Computed values

HISS predicts that the (100) surface of Rb2N3I (space group P4/mbm) (15.5 Å film) has an ionization energy of 6.3 eV.

HISS+SOC gives a (001) film of RhNbO4 (about 13 Å thick (on the ordered crystal's own axes)) an ionization energy of 7.7 eV.

HSE06+D3 gives a sheet of Sc2CF2 (space group R-3m) (2 layers) an ionization energy of 5.4 eV.

TM gives a (11-20) film of Ga4AlN2P3 (about 7 Å thick (on the ordered crystal's own axes), with Sb for the outermost P) an ionization energy of 5.1 eV.